TPSS predicts that VMo3 in Fm-3m has an optical reflectivity at a wavelength of 589 nm of 61.01 %, a real refractive index (589 nm) of 3.936, an imaginary refractive index (589 nm) of 4.002, a real refractive index (193 nm) of 0.676 and an imaginary refractive index (193 nm) of 3.018.
PBEsol gives Cu2CoI4 in Fmm2 a V/N of 28.9 Å³ per atom.
rev-vdW-DF2 gives CuAs2O6 in P-1 (under uniaxial strain of -2.4% in the [010] direction, other dimensions fixed) a magnetic moment of 0.11 μB/atom.
AFQMC gives CaB2S4 in I4/m an energy of cohesion of 4.731 eV atom⁻¹.
r²SCAN+rVV10 predicts that ZrMoSnS6 in P3m1 has a ΔEf of -0.99 eV atom⁻¹.
HSE06 predicts that Hf2V3N5 in P-6m2 has a computed bandgap of 0.00 eV.
HSE06 predicts that CdBe2HgS4 in I-42m has a computed bandgap of 2.68 eV.
PBEsol gives tetragonal CaTiO3 in I4/mcm (ε_[110] = -1.5%, uniaxial) a computed lowest direct bandgap of 2.347 eV. In experiments on unstrained CaTiO3 (orthorhombic perovskite, Pnma), the smallest direct gap is 3.5 eV (Gamma-Gamma, approximate).
r2SCAN predicts that NpF4 in I4_1/amd has a V/N of 16.1 Å³ per atom.
PBEsol gives Mn2PdAl3 in P4/mmm (antiferromagnetic order between adjacent (100) planes) a V/N of 13.0 Å³ per atom.
HSE06 gives Ge2TeS3 in C2 (-1% uniaxial strain along [010]) an energy at which optical absorption first reaches 10 per micrometre of 3.179 eV, an optical reflectivity at a wavelength of 589 nm of 19.86 %, a real refractive index (589 nm) of 2.608, an imaginary refractive index (589 nm) of 0.000, a real refractive index (193 nm) of 2.101 and an imaginary refractive index (193 nm) of 1.808.
HSE06 predicts that MgCd3O4 in Cmmm (Imma configuration) has a computed bandgap of 1.34 eV.